First-principles data

Crystal; System; Functional; Remark; Drop in κ_lat at room temperature [%]; Thermal resistivity increment ΔW (300 K) [m K/kW]
c-BP; Si interstitial (Si_i), charge state +2, free-carrier scattering neglected, defect concentration 1 × 10²⁰ cm⁻³; r2SCAN + T-matrix and Boltzmann transport; this method missed its lab check on dopants that give free carriers; 59; 3.0
diamond cubic Si; substitutional Ir impurity (Ir_Si), charge state +1, free-carrier scattering neglected, defect concentration 1 × 10²⁰ cm⁻³; r2SCAN + T-matrix and Boltzmann transport; this method missed its lab check on dopants that give free carriers; 65; 11